Simulation summary

| Compound | Symmetry | System | Theory | Remark | ΔH$_f$ [eV per atom] | experiment |
|---|---|---|---|---|---|---|
| Ti$_4$Co$_7$Ge$_6$ | Im$\bar{3}$m | - | PET-OMat-S (machine-learned potential) | - | -0.50 | - |
| MoTiB2 | I41md | - | DFT-r2SCAN | doubtful: it includes the strain energy of another functional's geometry | -0.84 | - |
| CuZr | Cm | - | DFT-PBEsol | - | -0.15 | - |
| Co$_2$HfSi$_2$ | I4/mmm | - | DFT-PBE | doubtful: it includes the strain energy of another functional's geometry | -0.73 | - |
| β-manganese dioxide | P4$_2$/mnm | - | DFT (LDA) | not the ground state; doubtful | -1.93 | formation enthalpy -124.2 kcal/mol (pyrolusite, 298 K) |
| CaCuOS | Pmmm | - | SevenNet-l3i5 (machine-learned potential) | - | -1.19 | - |
| FeMn$_2$Pt | Pmmm | - | DFT-r2SCAN | not the ground state; doubtful: it includes the strain energy of another functional's geometry | 0.15 | - |
| Sr$_2$HfTiO$_6$ | Pmm2 | - | DFT (LDA) | doubtful: it includes the strain energy of another functional's geometry | -3.59 | - |
| Ge$_3$Si$_{11}$ | R3m | - | revTPSS | - | 0.01 | - |
| TaPtSe2Te2 | P3m1 | - | DFT-r2SCAN | doubtful: it includes the strain energy of another functional's geometry | -0.50 | - |
| Pb$_2$SSe | Pmmn | - | DFT-PBE | - | -0.55 | - |
| Cr6GaAl | Pm-3 | - | DFT (LDA) | doubtful: it includes the strain energy of another functional's geometry | -0.08 | - |
| BaIn$_4$Si$_3$ | P4/mmm | - | DFT (LDA) | doubtful: it includes the strain energy of another functional's geometry | -0.03 | - |
| RhCo$_2$Ag | P3m1 | - | PET-OMat-S (machine-learned potential) | - | 0.19 | - |
| KYBiTaO$_6$ | P4mm | - | DFT-PBE | - | -2.37 | - |
| Cu$_2$InScO$_4$ | P312 | - | DFT-r2SCAN | doubtful: it includes the strain energy of another functional's geometry | -1.97 | - |
| HfSi$_5$N$_8$ | I$\bar{4}$ | - | DFT-PBE | doubtful: it includes the strain energy of another functional's geometry | -1.04 | - |
| W3VGeSi7 | I4mm | - | DFT-PBEsol | - | -0.43 | - |
| HfZrSn2O8 | I-4 | - | DFT (LDA) | doubtful: it includes the strain energy of another functional's geometry | -2.90 | - |
| In$_4$SeS$_3$ | P$\bar{3}$m1 | P$\bar{3}$m1 ordering, 17% unlike pairs | revPBE+D3(BJ) | doubtful: it includes the strain energy of another functional's geometry | -0.56 | - |
| Pb$_3$Ti$_3$WO$_{12}$ | R3 | - | DFT-PBEsol | - | -2.26 | - |
| In$_3$GaTe$_4$ | P3m1 | - | DFT (LDA) | doubtful: it includes the strain energy of another functional's geometry | -0.30 | - |
| KLaZr2O6 | P4/mmm | - | DFT-PBE | - | -3.18 | - |
| Mn$_2$SeTe | P2/m | - | revTPSS | doubtful: it includes the strain energy of another functional's geometry | -0.24 | - |
| TaC (tantalum carbide) | P3m1 | - | DFT-r2SCAN | doubtful: it includes the strain energy of another functional's geometry | -0.21 | TaC (NaCl-type, Fm-3m): formation enthalpy -140 kJ/mol |
| AlPN2 | R3m | - | DFT (LDA) | - | -0.51 | - |
| Cu$_6$STeCl$_2$ | C2 | - | PET-OMat-S (machine-learned potential) | - | -0.19 | - |
| NaBiSe$_2$ | R$\bar{3}$m | - | DFT (LDA) | doubtful: it includes the strain energy of another functional's geometry | -0.70 | - |
| MgGd4Ga12 | Im-3m | - | PBE+U | - | -0.49 | - |
| Ag$_3$CuSn$_2$ | Immm | - | rSCAN | doubtful: it includes the strain energy of another functional's geometry | 0.10 | - |
| WSeO$_6$ | P4cc | - | PW91 | doubtful: it includes the strain energy of another functional's geometry | -0.82 | - |
| Ge3Si3N8 | C2 | - | DFT (LDA) | doubtful: it includes the strain energy of another functional's geometry | -0.86 | - |